HfZrO4 in P-1, interstitial Cu, an ordered alloy by DD-RSH-CAM (remark: a further charge may be stable; a lower state may be missing; this method missed its lab check) → most positive stable charge state 3 e, lower limit of the stable charge states -1 e
ScAl7N8 in Cm, Be on Sc's site, an ordered alloy by DD-RSH-CAM (remark: a lower state may be missing; the carriers may be the host's own; a charge may not be stable; a further charge may be stable; this method missed its lab check) → most positive stable charge state 1 e
monoclinic Al7BN8 in Cm, monoclinic, Be dopant on a B site, ordered phase of the alloy by DD-RSH-CAM (remark: a lower state may be missing; a charge may not be stable; a further charge may be stable; this method missed its lab check) → most positive stable charge state 1 e
monoclinic InAl7N8 (indium aluminum nitride) in Cm, monoclinic, B interstitial defect, ordered phase of the alloy by r²SCAN with HSE06 band edges (remark: a lower state may be missing) → most positive stable charge state 3 e, lower limit of the stable charge states -1 e
cubic BN in F-43m, cubic, Cu dopant on a B site by r²SCAN with HSE06 band edges (remark: this method missed its lab check) → most positive stable charge state 1 e, lower limit of the stable charge states -2 e
tetragonal GeSi3 in P-4m2, tetragonal, Fe interstitial defect, ordered phase of the alloy by hybrid DFT (HSE06) (remark: a lower state may be missing; this method missed its lab check) → most positive stable charge state 1 e, lower limit of the stable charge states 0.00 e
C in Fd-3m, Sc on C's site by r²SCAN with HSE06 band edges (remark: a charge may not be stable; this method missed its lab check) → most positive stable charge state 2 e
3C-SiC in F-43m, Cr on Si's site by hybrid DFT (HSE06) (remark: this method missed its lab check) → most positive stable charge state 1 e, lower limit of the stable charge states 0.00 e
zinc blende ZnSe in F-43m, cubic, Cl dopant on a Se site by hybrid DFT (HSE06) (remark: this method missed its lab check) → most positive stable charge state 1 e, lower limit of the stable charge states 0.00 e
diamond cubic Si in Fd-3m, interstitial H by DD-RSH-CAM (remark: this method missed its lab check) → most positive stable charge state 1 e, lower limit of the stable charge states -1 e
α-GeTe in R3m, F on Te's site by hybrid DFT (HSE06) (remark: this method missed its lab check) → most positive stable charge state 1 e, lower limit of the stable charge states -1 e
scandium atom replacing molybdenum in a free-standing 2H-MoTe2 monolayer by dielectric-dependent range-separated hybrid r²SCAN (remark: a charge is only barely stable) → maximum stable charge state 1 e, lower limit of the stable charge-state range -2 e
B4 ZnO, Ag dopant on a Zn site by hybrid DFT (HSE06) → most positive stable charge state 1 e, lower limit of the stable charge states -1 e
β-Si3N4, Pt interstitial defect by DD-RSH-CAM (remark: a lower state may be missing; a further charge may be stable; this method missed its lab check) → most positive stable charge state 2 e, lower limit of the stable charge states -2 e
hexagonal CdSe, N dopant on a Se site by hybrid DFT (HSE06) (remark: a charge may not be stable; a lower state may be missing; a further charge may be stable; not checked against measurements) → most positive stable charge state 2 e
monoclinic ZrO2, Au interstitial defect by DD-RSH-CAM (remark: a further charge may be stable; a lower state may be missing; the carriers may be the host's own; this method missed its lab check) → most positive stable charge state 3 e, lower limit of the stable charge states -1 e